First-principles data

crystal & space group & case & method & remark & result \\
\hline
Si–O scission (cluster: Si(CH$_3$)$_2$(OH)-OH, model for: low-k OSG, etchant: aq. HF$_2$⁻) & - & 3 added explicit waters, c(etchant) = 1 mol/L, along the associative path & LC-ωPBE-D3(BJ)/SMD//B3LYP-D4 & this method missed its lab check; the change with temperature is unreliable & log10 of the Eyring rate constant per bond (s⁻¹) at 80 °C and 1 M etchant 1.3 \\
intermediate in the aqueous cleavage of the Ga-As bond of Ga(OH)2(H2O)-AsH2 (a cluster model of GaAs) by water & - & 3 further explicit waters, in pure water, hydrolysis; at this point: with the bond whole and no new group other than water on the metal & B3LYP-D4/C-PCM & - & Ga(central)–As(leaving) bond length 2.493 angstrom \\
gaseous Ni(N2) & - & name: (dinitrogen)nickel & ωB97X-D3(BJ) & - & stockholder (Hirshfeld) charge on Ni 0.04 e; Hirshfeld charge on the dinitrogen ligand -0.04 e \\
a regular Si-Si bond near the interface of SiO2 on Si(001) (model 2) & - & 0.7 Å into the Si from interface 1, at a site bonded to 1 O + 3 Si & HSE06 hybrid DFT & one site in one model & net spin polarization N↑ − N↓ in charge state 0 0.00 μ_B; shortest Si-Si distance across the vacancy in charge state 0 2.31 angstrom \\
crystalline ZnF$_2$ & P42/mnm & etch reaction ZnF2(s) + 2 CH4(g) → Zn(CH3)2(g) + 2 HF(g) & RPBE//r2SCAN+rVV10 & only r2SCAN+rVV10 has a lab check's verdict & ΔE$_{rxn}$ per atom removed (overall reaction) 2.97 eV \\
Si & - & O interstitial complexed with a substitutional As atom, charge +1, atom: O with 2 Si at 1.60 to 1.63 Å, part of the defect & PBEsol ΔSCF on r2SCAN geometries & such values missed their lab check; one k-point can split like atoms by about 0.3 eV & ΔE$_B$(O 1s) relative to O_i (q = 0) 0.47 eV \\
single H atom inserted into amorphous Ir$_{45}$Ta$_{55}$ & - & mean of the model structures & r2SCAN meta-GGA & this method missed its lab check on diffusion barriers; a learned potential made the glass & zero-point correction to the solution energy at the most stable site (from H2 gas) 0.08 eV; zero-point correction to the activation energy of permeation (from H2 gas) 0.08 eV; zero-point correction to the activation energy of diffusion 0.00 eV \\
W/o-Hf$_{0.5}$Zr$_{0.5}$O$_2$/W stack in short circuit ((001)-oriented Pca2_1 film, (110)-oriented metal) & - & 8 cation planes thick, ordered alloy, bcc W strained to fit the film, abrupt single-domain model, polarization counted from cubic fluorite, with Y in place of all the outermost cations and 1/2 O removed for each outermost cation at its top interface, polarized toward the top interface, planes counted from the interface that the polarization points away from & r2SCAN+rVV10 & not checked against measurements & average cation Bader charge in cation layer 7 2.65 e; average cation Bader charge in cation layer 8 2.02 e \\
aqueous cleavage of the Si-O bond of Si(OH)-O at a corner of the prism Si6O9, on the edge between its two triangles, whose other corners bear H (a cluster model of SiO2) by acid hydrolysis with H3O⁺ & - & 3 added explicit waters, c(etchant) = 1 mol/L, along the associative path & r2SCAN-D4/SMD//B3LYP-D4 & this method missed its lab check; in ωB97M-V/SMD it lies below a neighboring minimum, so is no barrier from that side; probably too high, as the hydronium must stay beside the bond & ΔG(isolated reactants → TS3) at 25 °C with Si-O bond breaking and H transfer in TS3 96.9 kJ/mol \\
hydroxylated (0001) surface of α-quartz SiO$_2$ (geminal silanols, 9.7 OH/nm²) & - & ordered monolayer of the silanetriol C4H12O3Si (O-H* + R-Si(OH)3 → O-Si(OH)2R* + H2O, R = butyl), 4.87 molecules/nm², 1 per cell & optB88-vdW on rev-vdW-DF2 geometries & not checked against measurements; the silanes aren't cross-linked; includes a rearrangement of the surface & energy change per molecule on reaction of the gas with the uncoated surface (negative if energy is released) -0.97 eV \\
the reactant complex of the gas-phase reaction CH3CH2OH + Si(O)(OSiH3)3 → CH2CH2OH + Si(OH)(OSiH3)3 & - & doublet; second reactant: a molecular model of a non-bridging oxygen, which is an Si-O radical; surface modeled: silica & PBE0-D3(BJ)//ωB97X-D3(BJ) & not checked against measurements & enthalpy relative to the separated reactants at 298 K -37.0 kJ/mol \\
amorphous InGaZnO4 (cooled at 270 K/ps) & - & In atom (neighbours O at 2.12, 2.15, 2.18, 2.21, 2.28 and 2.28 Å; nearest metal Zn at 3.05 Å; 5.17 Å from the defect) at an O vacancy (charge +1; the missing O was bonded to 2 In and 1 Ga; nearest metals In at 1.1 Å, In at 2.4 Å, Ga at 2.9 Å, Ga at 3.3 Å and Zn at 3.7 Å) & LAK on r2SCAN geometries & not checked against measurements; a learned potential made the glass; the structure isn't a minimum in HSE06; the isotropic part lacks core polarization; this form is never the stable one in HSE06 & ¹¹⁵In hyperfine tensor average (A$_{xx}$ + A$_{yy}$ + A$_{zz}$)/3 31.7 MHz; ¹¹⁵In HFCC (smallest-magnitude principal component) 30.6 MHz; principal ¹¹⁵In hyperfine coupling constant of intermediate magnitude 30.8 MHz; largest-magnitude principal value of the ¹¹⁵In hyperfine tensor 33.8 MHz \\
freestanding HfO$_2$ membrane with (001) faces and 3 cation layers, derived from the polar oIII polymorph (Pca2_1) & - & polar axis along c, 2 H$_2$O adsorbed on each surface and 1 H⁺ transferred from the positive to the negative surface per 26 Å² cell & HSE06 on r2SCAN+rVV10 geometries & not checked against measurements; sensitive to the arrangement of H & vacuum level of the positively polarized surface relative to the negatively polarized surface 0.54 eV; change in ionization potential relative to the bare film (from the bulk VBM, averaged over both surfaces) -1.80 eV \\
Rh5Ge3 & Pbam & r2SCAN structure, axes c < a < b & DFT (PBEsol) & - & areal ballistic conductance for transport normal to the (111) plane 0.409 ×10¹⁵ S/m² \\
ZnTe & - & substitutional Cl on the Te site & r2SCAN+rVV10 with HSE06 band edges & this method missed its lab check on levels & ZPL energy for hole capture by the -1 charge state 1.17 eV; d$_{FC}$ (hole capture, initial charge state -1) 0.38 eV; free-to-bound emission linewidth at 300 K (hole capture in charge state -1) 0.34 eV \\
scission of CH$_3$CH$_2$CH$_2$CH* into CH$_3$CH$_2$CH$_2$C* and H* on γ-TiAl(110) terminated by Al & - & - & harmonic transition-state theory on RPBE//rev-vdW-DF2 & - & log10(k$_f$/s⁻¹) at 200 °C 9.5; log10(k$_f$/s⁻¹) at 300 °C 10.2; log10(k$_f$/s⁻¹) at 400 °C 10.6; log10(k$_{rev}$/s⁻¹) at 300 °C, per site at unit coverages 6.2 \\